First-principles data

Crystal	Symmetry	Method	Remark	Result
Ta8Ni3C	P422, #89	MACE-MPA-0 (machine-learned potential)	without LO-TO splitting	highest optical phonon frequency at Γ 297 1/cm
Mo2Ag2Cu	I4mm, #107	PBEsol	-	enthalpy of formation 0.37 eV atom⁻¹